{"compound": "Ag", "space_group": "Fm-3m", "system": "(100) surface", "method": "r²SCAN+rVV10", "surface energy γ [J/m²]": 1.28, "experimental value": "Ag (Fm-3m): mean surface energy 1.14 J/m² (crystal-vapour)"}
{"compound": "MgS2O7", "space_group": "P212121", "system": "(010) surface", "method": "r2SCAN meta-GGA", "surface energy γ [J/m²]": 0.24}
{"compound": "magnesium selenate (MgSeO₄)", "space_group": "Cmcm", "system": "(112)-oriented surface", "method": "r²SCAN+rVV10", "surface energy γ [J/m²]": 0.73}
{"compound": "SrNb2O6", "space_group": "Pbcn", "system": "(110) surface", "method": "r2SCAN meta-GGA", "surface energy γ [J/m²]": 0.93}
{"compound": "Cr2GeO6", "space_group": "P42/mnm", "system": "(210) surface", "method": "r2SCAN meta-GGA", "surface energy γ [J/m²]": 1.23}
{"compound": "Er2Rh3Ga5", "space_group": "Ibam", "system": "(130) surface", "method": "r2SCAN meta-GGA", "surface energy γ [J/m²]": 1.56}
{"compound": "Mg₂CdO₃(101̄2) surface", "space_group": "P3̄m1", "method": "r2SCAN meta-GGA", "surface energy γ [J/m²]": 0.88}
{"compound": "BaCuTe₂(001) surface", "space_group": "P4/nmm", "method": "r2SCAN meta-GGA", "surface energy γ [J/m²]": 0.20}
{"compound": "Ag₄Cu₄Al₈OTe₁₅(12̄1) surface", "space_group": "P1", "method": "r2SCAN meta-GGA", "surface energy γ [J/m²]": 0.37}
{"compound": "LaPS(001) surface", "space_group": "Pnma", "method": "r²SCAN+rVV10", "surface energy γ [J/m²]": 0.69}
{"compound": "Sc7Al8TiF48", "space_group": "R-3", "system": "(01-1) surface", "method": "r2SCAN meta-GGA", "surface energy γ [J/m²]": 0.77}
{"compound": "Sr₂MgTeO₆(110) surface", "space_group": "C2/m", "method": "r2SCAN meta-GGA", "remark": "may be polar", "surface energy γ [J/m²]": 2.09}
{"compound": "Pb₁₅CuS₄₈(201̄) surface", "space_group": "Cm", "method": "r²SCAN+rVV10", "surface energy γ [J/m²]": 0.18}
{"compound": "Mn₂FeGe₃(110) surface", "space_group": "Cmmm", "method": "r2SCAN meta-GGA", "surface energy γ [J/m²]": 1.32}
{"compound": "Sc₂Ni₂Si(001) surface", "space_group": "Immm", "system": "NM calculation", "method": "r2SCAN meta-GGA", "surface energy γ [J/m²]": 1.39}
{"compound": "SrZrTeO₆(101̄1) surface", "space_group": "P312", "method": "r2SCAN meta-GGA", "remark": "may be polar", "surface energy γ [J/m²]": 0.98}
{"compound": "Zr₅NiSn₃(213̄0) surface", "space_group": "P6₃/mcm", "system": "NM calculation", "method": "DFT (PBEsol)", "surface energy γ [J/m²]": 1.70}
{"compound": "olivine-type CaYGaO₄(011) surface", "method": "r2SCAN meta-GGA", "surface energy γ [J/m²]": 1.41}
{"compound": "NbW₄(100) surface", "space_group": "C2/m", "method": "r2SCAN meta-GGA", "surface energy γ [J/m²]": 3.40}
{"compound": "NaBC4N4", "space_group": "Fd-3m", "system": "(110) surface", "method": "r2SCAN meta-GGA", "surface energy γ [J/m²]": 0.19}
{"compound": "tetraarsenic tetrasulfide (As₄S₄)", "space_group": "C2/c", "system": "(112)-oriented surface", "method": "r²SCAN+rVV10", "surface energy γ [J/m²]": 0.18}
{"compound": "CoAl₂(211) surface", "space_group": "Fd3̄m", "system": "NM calculation", "method": "r2SCAN meta-GGA", "surface energy γ [J/m²]": 2.04}
{"compound": "CsCuO(100) surface", "space_group": "Cmcm", "method": "r2SCAN meta-GGA", "surface energy γ [J/m²]": 0.25}
{"compound": "Hf₆Zr₃N(110) surface", "space_group": "Cmc2₁", "method": "r2SCAN meta-GGA", "surface energy γ [J/m²]": 1.98}
{"compound": "PrMg₂Ni₈Pd(022̄1) surface", "space_group": "R3̄m", "method": "r2SCAN meta-GGA", "surface energy γ [J/m²]": 1.74}
{"compound": "Pt₉Ag₁₇As(0001) surface", "space_group": "R3m", "method": "DFT (PBEsol)", "surface energy γ [J/m²]": 1.06}
{"compound": "gallium(III) sulfide (Ga₂S₃)", "space_group": "R3̄m", "system": "(0001)-oriented surface", "method": "r²SCAN+D4", "surface energy γ [J/m²]": 0.14}
{"compound": "LiMnVO4", "space_group": "Cmcm", "system": "(010) surface", "method": "r²SCAN+U", "surface energy γ [J/m²]": 0.64}
{"compound": "Ca2TiWO6", "space_group": "P21/c", "system": "(010) surface", "method": "r²SCAN+U+rVV10", "surface energy γ [J/m²]": 1.51}
{"compound": "Fe₇Co₂(101̄0) surface", "space_group": "P3̄m1", "method": "r2SCAN meta-GGA", "surface energy γ [J/m²]": 2.77}
{"compound": "LiNiSb₂(0001) surface", "space_group": "P3̄m1", "system": "NM calculation", "method": "r2SCAN meta-GGA", "surface energy γ [J/m²]": 0.50}
{"compound": "Nb₆IrAu(221) surface", "space_group": "Pm3̄", "method": "r2SCAN meta-GGA", "surface energy γ [J/m²]": 2.63}